{"compound": "Ba2Ca2P2O", "space_group": "I4/mmm", "method": "DFT (r2SCAN)", "C33 [GPa]": 91.63, "C44 [GPa]": 24.92, "VRH Poisson's ratio": 0.228, "longitudinal wave velocity of the polycrystalline aggregate [km s⁻¹]": 5.010, "transverse elastic wave velocity in the polycrystal [km s⁻¹]": 2.975, "Debye temperature derived from elastic moduli [K]": 331.8}
{"compound": "monoclinic Hf3Ni2Si4", "space_group": "C2/m, no. 12", "system": "substitutional Ge impurity at the Si site (3-fold site), substituted fraction x = 1/12", "method": "DFT-PBEsol", "substitution energy E_sub [eV]": 0.61}
{"compound": "Sc2Au3Ag", "space_group": "P4mm", "system": "(110) surface, 12.4 Å film", "method": "hybrid DFT (HSE06)", "work function Φ [eV]": 4.22}
{"compound": "tetragonal Nb2Ru3In (110) surface", "space_group": "P4/mmm, no. 123", "system": "t_film = 6.7 Å", "method": "vdW-DF-cx", "remark": "doubtful: it includes the strain energy of another functional's geometry", "surface formation energy [J/m²]": 2.26}
{"compound": "rhombohedral MgZrO3 (11-20) surface", "space_group": "R-3, no. 148", "system": "t_film = 8.0 Å", "method": "DFT (r2SCAN)", "surface formation energy [J/m²]": 1.66}
{"compound": "MgRuO3", "space_group": "P6322", "method": "N12", "cell volume per atom [A^3/atom]": 10.7}
{"compound": "trigonal Hf2ZrNbS8", "space_group": "P3m1, no. 156", "system": "substitutional P impurity at the S site (site 1 of 8), substituted fraction x = 1/24", "method": "r2SCAN+D3(BJ)", "density of electronic states g(E) within roughly 0.4 eV on either side of the Fermi level [states/eV per atom]": 0.281}
{"compound": "FePt2", "space_group": "I4/mmm", "system": "(001) surface, 17.0 Å film", "method": "MACE-MPA-0 (machine-learned potential)", "surface formation energy [J/m²]": 1.51}